DFT results

Formula  Case  Theory  R(Al-O) in the transition-state geometry, new bond [Å]  R(H-O) in the transition-state geometry, new bond [Å]  R(H-C) in the transition-state geometry, new bond [Å]  R(O-H) in the transition-state geometry, shorter of the two bonds broken [Å]  TS bond length of the longer of the two O–H bonds that are cleaved [Å]  R(Al-C) in the transition-state geometry, bond broken [Å]
α-cristobalite SiO₂(101) with single silanols (one OH per surface Si) at 4.9 per nm²  reaction O-AlMeCl* + H2O → O-AlCl(OH)* + CH4 (co-reactant's ligand exchange; following O-H* + AlMe2Cl → O-AlMeCl* + CH4; the grafted Al is bonded to one O and one OH of the surface), slab model with a 1.63 nm² lateral cell  r²SCAN+rVV10  1.82  1.44  1.34  1.06  1.32  2.04